Calculated properties

With HSE06 on r²SCAN geometries, we obtain for an O atom (neighbours Ga at 1.84 Å (which has 4 O), Ga at 1.85 Å (3 O), Zn at 1.93 Å (4 O); 3.35 Å from the defect) at an O vacancy holding one H (charge 0; as H on metal; the missing O was bonded to 2 Ga and 1 Zn; nearest metals Zn at 1.8 Å, Ga at 1.9 Å, Ga at 1.9 Å, Zn at 3.2 Å and In at 3.3 Å) in InGaZnO4 (amorphous) (remark: a learned potential made the glass; it may ionize in a larger cell; this form is never the stable one in HSE06) a net s spin on the atom (in its PAW sphere) of 0.008 electrons and a net p spin on the atom (in its PAW sphere) of 0.063 electrons.